Computed values

With r2SCAN+rVV10 shifted to the HSE06 gap, we obtain for C₈H₁₂MgN₂O₈ in P2₁/c a long-wavelength refractive index of 1.66, an electronic contribution to the dielectric constant of 2.74, a refractive index at a wavelength of 589 nm of 1.67, a long-wavelength Δn of 0.190, a birefringence Δn at 589 nm of 0.202 and an Abbe number of 51.
Calculations on apatite-type barium chloroarsenate with r2SCAN shifted to the HSE06 gap yield a long-wavelength refractive index of 1.74, an electronic contribution to the dielectric constant of 3.04, a refractive index at a wavelength of 589 nm of 1.76, a long-wavelength Δn of 0.006, a birefringence Δn at 589 nm of 0.007 and an Abbe number of 54. When it is measured, the refractive index is 1.88 (at 589 nm, in the basal plane).
Calculations on Na2Sc2NpS6 in C2/m with r2SCAN shifted to the HSE06 gap yield a long-wavelength refractive index of 2.25, an electronic contribution to the dielectric constant of 5.05, a refractive index at a wavelength of 589 nm of 2.36, a long-wavelength Δn of 0.214, a birefringence Δn at 589 nm of 0.264 and an Abbe number of 15.
With r2SCAN shifted to the HSE06 gap, we obtain for AgZnInF6 in P-31c a long-wavelength refractive index of 1.52, an electronic contribution to the dielectric constant of 2.32, a refractive index at a wavelength of 589 nm of 1.54, a long-wavelength Δn of 0.020, a birefringence Δn at 589 nm of 0.020 and an Abbe number of 52.
With r2SCAN+rVV10 shifted to the HSE06 gap, we obtain for MgGeSe₃ in P2₁/m a long-wavelength refractive index of 2.58, an electronic contribution to the dielectric constant of 6.63, a refractive index at a wavelength of 589 nm of 2.86, a long-wavelength Δn of 0.251, a birefringence Δn at 589 nm of 0.536 and a direct optical absorption onset E_onset at 1 μm⁻¹ of 1.51 eV.
Calculations on Er3CuSiS7 in P63 with r2SCAN shifted to the HSE06 gap yield a long-wavelength refractive index of 2.57, an electronic contribution to the dielectric constant of 6.60, a refractive index at a wavelength of 589 nm of 2.71, a long-wavelength Δn of 0.064, a birefringence Δn at 589 nm of 0.083 and an Abbe number of 15.
Calculations on KBaAsO4 in Pnma with r2SCAN shifted to the HSE06 gap yield a long-wavelength refractive index of 1.70, an electronic contribution to the dielectric constant of 2.89, a refractive index at a wavelength of 589 nm of 1.72, a long-wavelength Δn of 0.015, a birefringence Δn at 589 nm of 0.015 and an Abbe number of 55.
Calculations on ordered Hg₀.₅Zn₀.₅S in Pmc2₁ with r2SCAN shifted to the HSE06 gap yield a long-wavelength refractive index of 2.52, an electronic contribution to the dielectric constant of 6.37, a refractive index at a wavelength of 589 nm of 2.76, a long-wavelength Δn of 0.059, a birefringence Δn at 589 nm of 0.154 and a direct optical absorption onset E_onset at 1 μm⁻¹ of 1.71 eV.
Calculations on C20H14BrClN2O2 in P-1 with r2SCAN+rVV10 shifted to the HSE06 gap yield a long-wavelength refractive index of 1.88, an electronic contribution to the dielectric constant of 3.52, a refractive index at a wavelength of 589 nm of 1.97, a long-wavelength Δn of 0.452, a birefringence Δn at 589 nm of 0.578 and an Abbe number of 11.
Calculations on RbSrBiCl6 in P-31c with r2SCAN+rVV10 shifted to the HSE06 gap yield a long-wavelength refractive index of 1.75, an electronic contribution to the dielectric constant of 3.07, a refractive index at a wavelength of 589 nm of 1.79, a long-wavelength Δn of 0.022, a birefringence Δn at 589 nm of 0.024 and an Abbe number of 25.
With r2SCAN shifted to the HSE06 gap, we obtain for LiLaF₄ in I4₁/a a long-wavelength refractive index of 1.49, an electronic contribution to the dielectric constant of 2.21, a refractive index at a wavelength of 589 nm of 1.49, a long-wavelength Δn of 0.020, a birefringence Δn at 589 nm of 0.021 and an Abbe number of 100.
With r2SCAN+rVV10 shifted to the HSE06 gap, we obtain for Li2Tl2PuSe4 in C2/m a long-wavelength refractive index of 2.94, an electronic contribution to the dielectric constant of 8.62, a refractive index at a wavelength of 589 nm of 3.00, a long-wavelength Δn of 0.287, a birefringence Δn at 589 nm of 0.419 and a direct optical absorption onset E_onset at 1 μm⁻¹ of 1.27 eV.
With r2SCAN shifted to the HSE06 gap+SOC, we obtain for BaPoTeO₆ in P312 a long-wavelength refractive index of 2.03, an electronic contribution to the dielectric constant of 4.11, a refractive index at a wavelength of 589 nm of 2.11, a long-wavelength Δn of 0.154, a birefringence Δn at 589 nm of 0.171 and an Abbe number of 16.
With r2SCAN+rVV10 shifted to the HSE06 gap, we obtain for Rb₃VS₄ in Pnma a long-wavelength refractive index of 2.11, an electronic contribution to the dielectric constant of 4.47, a refractive index at a wavelength of 589 nm of 2.30, a long-wavelength Δn of 0.024, a birefringence Δn at 589 nm of 0.033 and a direct optical absorption onset E_onset at 1 μm⁻¹ of 2.88 eV.
With r2SCAN shifted to the HSE06 gap, we obtain for CdNpO₄ in Cmmm a long-wavelength refractive index of 2.15, an electronic contribution to the dielectric constant of 4.63, a refractive index at a wavelength of 589 nm of 2.22, a long-wavelength Δn of 0.301, a birefringence Δn at 589 nm of 0.343 and an Abbe number of 22.
Calculations on FrYSe₂ in R3̄m with r2SCAN+rVV10 shifted to the HSE06 gap yield a long-wavelength refractive index of 2.31, an electronic contribution to the dielectric constant of 5.34, a refractive index at a wavelength of 589 nm of 2.47, a long-wavelength Δn of 0.040, a birefringence Δn at 589 nm of 0.049 and an Abbe number of 10.
Calculations on K₂NaBAs₂ in C2/m with r2SCAN+rVV10 shifted to the HSE06 gap yield a long-wavelength refractive index of 2.27, an electronic contribution to the dielectric constant of 5.17, a refractive index at a wavelength of 589 nm of 2.61, a long-wavelength Δn of 0.485, a birefringence Δn at 589 nm of 0.804 and a direct optical absorption onset E_onset at 1 μm⁻¹ of 2.61 eV.
With r2SCAN+rVV10 shifted to the HSE06 gap, we obtain for C₁₈H₂₀N₄O₈ in P1̄ a long-wavelength refractive index of 1.75, an electronic contribution to the dielectric constant of 3.07, a refractive index at a wavelength of 589 nm of 1.80, a long-wavelength Δn of 0.384, a birefringence Δn at 589 nm of 0.449 and an Abbe number of 19.
Calculations on Sr₂(CN₂)Cl₂ in C2/m with r2SCAN shifted to the HSE06 gap yield a long-wavelength refractive index of 1.75, an electronic contribution to the dielectric constant of 3.06, a refractive index at a wavelength of 589 nm of 1.78, a long-wavelength Δn of 0.243, a birefringence Δn at 589 nm of 0.266 and an Abbe number of 40.
Calculations on Pd₂GeO₆ in Pnnm with r2SCAN shifted to the HSE06 gap yield a long-wavelength refractive index of 2.85, an electronic contribution to the dielectric constant of 8.13, a refractive index at a wavelength of 589 nm of 3.35, a long-wavelength Δn of 0.276, a birefringence Δn at 589 nm of 0.309 and a direct optical absorption onset E_onset at 1 μm⁻¹ of 2.05 eV.
With r2SCAN shifted to the HSE06 gap, we obtain for RbPuO(PO₄) in C2/c a long-wavelength refractive index of 1.83, an electronic contribution to the dielectric constant of 3.34, a refractive index at a wavelength of 589 nm of 1.90, a long-wavelength Δn of 0.345, a birefringence Δn at 589 nm of 0.466 and a direct optical absorption onset E_onset at 1 μm⁻¹ of 3.09 eV.
Calculations on Mn₂FeTi₃(PO₄)₆ in R3 with r2SCAN+U shifted to the HSE06 gap yield a long-wavelength refractive index of 1.91, an electronic contribution to the dielectric constant of 3.63, a refractive index at a wavelength of 589 nm of 1.88, a long-wavelength Δn of 0.131, a birefringence Δn at 589 nm of 0.033 and a direct optical absorption onset E_onset at 1 μm⁻¹ of 1.10 eV.
Calculations on CrNb₂O₆ in P4₂/mnm with r2SCAN+U shifted to the HSE06 gap yield a long-wavelength refractive index of 2.74, an electronic contribution to the dielectric constant of 7.51, a refractive index at a wavelength of 589 nm of 2.97, a long-wavelength Δn of 0.472, a birefringence Δn at 589 nm of 1.025 and a direct optical absorption onset E_onset at 1 μm⁻¹ of 1.27 eV.
Calculations on Na₂LaAcSe₄ in P2/m with r2SCAN+rVV10 shifted to the HSE06 gap yield a long-wavelength refractive index of 2.32, an electronic contribution to the dielectric constant of 5.38, a refractive index at a wavelength of 589 nm of 2.47, a long-wavelength Δn of 0.113, a birefringence Δn at 589 nm of 0.139 and an Abbe number of 11.
Calculations on RbLi₂As in Pmmn with r2SCAN+rVV10 shifted to the HSE06 gap yield a long-wavelength refractive index of 2.38, an electronic contribution to the dielectric constant of 5.65, a refractive index at a wavelength of 589 nm of 2.74, a long-wavelength Δn of 0.084, a birefringence Δn at 589 nm of 0.342 and a direct optical absorption onset E_onset at 1 μm⁻¹ of 1.85 eV.
Calculations on NaCO2Cl in C2/m with r2SCAN shifted to the HSE06 gap yield a long-wavelength refractive index of 1.52, an electronic contribution to the dielectric constant of 2.30, a refractive index at a wavelength of 589 nm of 1.53, a long-wavelength Δn of 0.223, a birefringence Δn at 589 nm of 0.231 and an Abbe number of 52.
With r2SCAN shifted to the HSE06 gap, we obtain for keatite (silica) in P4₃2₁2 a long-wavelength refractive index of 1.49, an electronic contribution to the dielectric constant of 2.22, a refractive index at a wavelength of 589 nm of 1.50, a long-wavelength Δn of 0.001, a birefringence Δn at 589 nm of 0.001 and an Abbe number of 91. In experiments on SiO2 (phase not stated), the electronic permittivity is 2.3 (square of refractive index). In experiments on SiO2 (quartz, P3121), the size of the birefringence is 0.009 (approximate value). In experiments on SiO2 (tridymite), the refractive index is 1.47 (at 589 nm).
With r2SCAN+U shifted to the HSE06 gap, we obtain for Ba₂LaMoO₆ in C2/m a long-wavelength refractive index of 2.19, an electronic contribution to the dielectric constant of 4.79, a refractive index at a wavelength of 589 nm of 2.27, a long-wavelength Δn of 0.062, a birefringence Δn at 589 nm of 0.076 and a direct optical absorption onset E_onset at 1 μm⁻¹ of 3.11 eV.
Calculations on Rb(HF)(H₂PO₄) in Pna2₁ with r2SCAN shifted to the HSE06 gap yield a long-wavelength refractive index of 1.47, an electronic contribution to the dielectric constant of 2.17, a refractive index at a wavelength of 589 nm of 1.48, a long-wavelength Δn of 0.015, a birefringence Δn at 589 nm of 0.016 and an Abbe number of 93.
Calculations on ordered K₀.₅Na₀.₅PaO₃ in R3 with r2SCAN shifted to the HSE06 gap yield a long-wavelength refractive index of 1.92, an electronic contribution to the dielectric constant of 3.69, a refractive index at a wavelength of 589 nm of 1.96, a long-wavelength Δn of 0.001, a birefringence Δn at 589 nm of 0.001 and an Abbe number of 36.
Calculations on Cs₄CaNi₃F₁₂ in R3̄m with r2SCAN+U shifted to the HSE06 gap yield a long-wavelength refractive index of 1.55, an electronic contribution to the dielectric constant of 2.39, a refractive index at a wavelength of 589 nm of 1.56, a long-wavelength Δn of 0.007, a birefringence Δn at 589 nm of 0.007 and an Abbe number of 80.
Calculations on NaLi₂CuH₄ in I4̄2m with r2SCAN shifted to the HSE06 gap yield a long-wavelength refractive index of 1.98, an electronic contribution to the dielectric constant of 3.92, a refractive index at a wavelength of 589 nm of 2.07, a long-wavelength Δn of 0.053, a birefringence Δn at 589 nm of 0.066 and an Abbe number of 15.